compound, system, functional, minimum nonbonded W(ads)···Cl(surf) distance [Å], largest adsorption-induced change in W-F bond length [Å]
WF6 on the (101) surface of α-cristobalite SiO2 carrying 4.9 Cl atoms per nm², "intact molecule, surface coverage 0.61 nm^-2", r2SCAN+rVV10, 4.04, 0.006